Simulation summary

| compound | system | functional | remark | shortest bond length Hf-O [Å] | longest bond length Hf-O [Å] | bond length Hf-O (to the adsorbate) [Å] |
|---|---|---|---|---|---|---|
| amorphous HfO2 with 6.7 OH per nm² | surface Hf atom (bonded to 6 O, and to O of the adsorbate; 3.1 Å below the adsorbate-free surface's top heavy atom) beside the adsorbed product of the step O-H* + AlMe2(OiPr) → O-AlMe(OiPr)* + CH4, coverage 0.84 per nm² | r2SCAN+rVV10 | one small patch, and a learned potential made the glass; the product may have lower forms | 2.06 | 2.26 | 2.19 |